Simulation summary

Crystal, Functional, Remark, SD of ε(0/-2) over sites next to voids [eV], SD of ε(0/-1) over sites next to voids [eV], SD of ε(-1/-2) over sites next to voids [eV]
an interstitial O2 molecule in amorphous InGaZnO4 (cooled at 270 K/ps), DD-PBE0, "a learned potential made the glass; not checked against measurements, and a related check on crystals missed", 0.21, 0.28, 0.29
an interstitial O2 molecule in amorphous In-Ga-Zn oxide (In:Ga:Zn = 3:1:2), r2SCAN, "a learned potential made the glass; not checked against measurements, and a related check on crystals missed", 0.33, 0.43, 0.41
molecular O2 at an interstitial site in a-In-Zn-O (In:Zn atomic ratio 2:1), HSE06 (relaxed in HSE06), "a learned potential made the glass; not checked against measurements, and a related check on crystals missed", 0.22, 0.29, 0.35